Calculated properties

Ti (P63/mmc), dissolved Ni by optB86b-vdW on r2SCAN geometries (remark: the same calculation in r2SCAN missed its lab check on differences between solutes; this route is in doubt) -> equilibrium activation energy of diffusion by vacancies, from its most stable site 2.86 eV
zinc blende gallium phosphide, lithium-for-gallium substitution (Li<sub>Ga</sub>) by HSE06 (remark: a further charge may be stable) -> highest stable charge 0.00 e, lowest stable charge -2 e
a Si vacancy near the interface of SiO2 on Si0.75Ge0.25(110) strained to Si, 2.9 Å into the Si0.75Ge0.25 from interface 1, at a site bonded to 2 Ge + 2 Si by HSE06 (remark: one site in one model; shallow levels aren't counted; includes a wider rearrangement of the stack; its rebonding leaves an atom further out short of a bond) -> stable charge with the Fermi level at the VBM of Si0.75Ge0.25 0.00 e, stable charge with the Fermi level at the CBM of Si0.75Ge0.25 -2 e
reaction Ti(CH3)(NH3)Cp2* → Ti(NH3)Cp2* + CH3* on N/Ti-terminated TiN(100) by RPBE//rev-vdW-DF2 (remark: this method puts whole depositions too far uphill) -> reaction energy (each species adsorbed separately) 1.03 eV
bare Cu(111), reaction F* + SiF3* → SiF4 (ligand's removal by a reducing agent's fragment; following SiF4 → SiF3* + F*; the grafted Si is bonded to two Cu of the surface), 0.88 nm² cell by RPBE//r2SCAN+rVV10 (remark: not checked against measurements) -> activation barrier 0.33 eV, reverse barrier (from the adsorbed products) 0.23 eV
amorphous 3:2:1 indium-gallium-zinc oxide, O atom (bonded to 2 In and 1 Ga; to 2 In and 2 Ga without the defect; 3.05 Å from the defect) at an O vacancy (charge 0; the missing O was bonded to 1 In, 2 Ga and 1 Zn; nearest metals Ga at 1.8 Å, In at 1.8 Å, Zn at 2.5 Å, Ga at 2.5 Å and Ga at 3.5 Å) by HSE06 on r2SCAN geometries (remark: such values missed their lab check; a learned potential made the glass) -> quadrupole coupling C_Q of ¹⁷O 1.68 MHz
initially clean ZrN(100) with 2.4 nm⁻² of N replaced, each by 3 F, removal of one surface atom as ZrF4(g), 0.84 nm² cell by rev-vdW-DF2//r2SCAN+rVV10 (remark: not checked against measurements; an upper bound) -> removal energy (at the easiest site found, with any ligands taken from the surface) 4.83 eV
V_O + F near the interface of m-HfO<sub>2</sub>(001) on amorphous SiO<sub>2</sub>, 0.8 Å into the monoclinic HfO2 from interface 2 by TASK (remark: one site in one model; includes a wider rearrangement of the stack; the same calculation in HSE06 missed its lab check) -> transition level above valence band of monoclinic HfO2 (0/-1) 5.05 eV